As1 In4 P1 Sb2 (Pm), 1 + 1 superlattice | SevenNet-0 (machine-learned potential) | G_H 11.83 GPa | isotropic Young's modulus in the Voigt–Reuss–Hill (VRH) scheme 32.15 GPa | Poisson's ratio (Hill) 0.359 | theoretical Vickers hardness (H_v, empirical model) 1.786 GPa | polycrystalline P-wave velocity 3.213 km/s | transverse sound velocity v_t of the polycrystalline aggregate 1.506 km/s
ordered In0.5Ga0.5Sb (P3m1), 1 + 1 superlattice | PBEsol | G_H 23.76 GPa | isotropic Young's modulus in the Voigt–Reuss–Hill (VRH) scheme 60.80 GPa | highest Gamma-point phonon wavenumber of the calculated cell 204.9 1/cm | Poisson's ratio (Hill) 0.280 | theoretical Vickers hardness (H_v, empirical model) 3.587 GPa | polycrystalline P-wave velocity 3.714 km/s
Eu1 Sr1 Tl4 (P-6m2), 1 + 1 superlattice | PET-OMat-S (machine-learned potential) | G_H 14.72 GPa | isotropic Young's modulus in the Voigt–Reuss–Hill (VRH) scheme 37.48 GPa | highest Gamma-point phonon wavenumber of the calculated cell 102.1 1/cm | Poisson's ratio (Hill) 0.274 | polycrystalline P-wave velocity 2.273 km/s | transverse sound velocity v_t of the polycrystalline aggregate 1.269 km/s
Ag1 F8 Rb1 Y2 (P2/m), 1 + 1 superlattice | SevenNet-l3i5+D3(BJ) (machine-learned potential) | G_H 24.65 GPa | isotropic Young's modulus in the Voigt–Reuss–Hill (VRH) scheme 64.95 GPa
Cd2 Ge1 N4 Si1 (P3m1), 1 + 1 superlattice | PET-MAD-S 1.6 (machine-learned potential) | G_H 57.20 GPa | isotropic Young's modulus in the Voigt–Reuss–Hill (VRH) scheme 150.2 GPa | c11 190.2 GPa | c12 83.85 GPa | c13 87.71 GPa | c33 346.3 GPa
CoNiGe4 (P4/mmm) | PET-OMat-S (machine-learned potential) | G_H 34.25 GPa | isotropic Young's modulus in the Voigt–Reuss–Hill (VRH) scheme 94.17 GPa | c11 168.0 GPa | c12 109.0 GPa | c13 99.16 GPa | c33 177.2 GPa
ordered TaAs0.5P0.5 (Imm2) | PET-OMat-S (machine-learned potential) | G_H 105.6 GPa | isotropic Young's modulus in the Voigt–Reuss–Hill (VRH) scheme 267.4 GPa | highest Gamma-point phonon wavenumber of the calculated cell 377.4 1/cm
C1 Hf1 N1 Zr1 (P-6m2), 2 + 2 superlattice | PET-MAD-S 1.6 (machine-learned potential) | G_H 141.9 GPa | isotropic Young's modulus in the Voigt–Reuss–Hill (VRH) scheme 348.4 GPa | c11 431.2 GPa | c12 114.3 GPa | c13 85.45 GPa | c33 486.9 GPa